DFT results

With r2SCAN+rVV10, we obtain for a surface Al atom (bonded to 3 O, and to C of the adsorbate; 0.3 Å above the adsorbate-free surface's top heavy atom) beside reacted AlMe2(OiPr) (split into C4H10AlO (on Al and O) and CH3 (on Al)) on clean α-Al2O3(0001) (areal coverage of 0.73 per square nanometer) (remark: other products may be lower) a shortest bond length Al-O of 1.70 Å, a longest bond length Al-O of 1.77 Å and a bond length Al-C (to the adsorbate) of 2.25 Å.